First-principles data

According to r²SCAN on HSE06 geometries, $\mathrm{V_{La}}$ in hexagonal La$_{2}$O$_{3}$ (charge 0, spin 1/2, about C1 symmetry, nucleus: La with 8 O at 2.32 to 2.91 Å, 2.84 Å from the atom with the most spin) (remark: a lower, rearranged state exists; the state is in doubt; the isotropic part lacks core polarization) has a ¹³⁹La isotropic hyperfine coupling constant of -14.7 MHz and a ¹³⁹La dipolar hyperfine term A$_{dip}$ (A∥ = A$_{iso}$ + 2A_dip) of -1.96 MHz.